We ran binary-encounter-Bethe (BEB) theory on Hartree-Fock orbitals with an ωB97M-V threshold on gaseous Rh(SiH3)(CO)2 (name: dicarbonyl(silyl)rhodium) (remark: not checked against measurements; Hartree-Fock's electronic state may differ from DFT's) and found that its peak electron-impact total ionization cross section (TICS) is 14.9 Å² and its electron energy at which the ionization cross section peaks is 80 eV.